| Crystal | Symmetry | Case | Method | Result |
|---|---|---|---|---|
| LaLuAl2O6 | R32 | - | HSE06@PBE | calculated Eg 7.1 eV |
| KTlIn2C2 | P-6m2, No. 187 | - | PET-MAD-S 1.6 (machine-learned potential) | arithmetic mean of the Voigt and Reuss shear moduli 26.42 GPa; VRH-averaged elastic modulus E 67.16 GPa; C11 125.1 GPa; C12 49.33 GPa; C13 16.14 GPa; C33 63.76 GPa |
| CuCrS2 | R3m, No. 160 | +2% (0001) biaxial strain | r²SCAN | lowest Γ-point phonon frequency excluding acoustic modes (imaginary reported as negative) 79.69 cm^-1 |
| B2NP | P-4m2, No. 115 | - | RPBE | electron band mass 0.31 m_e |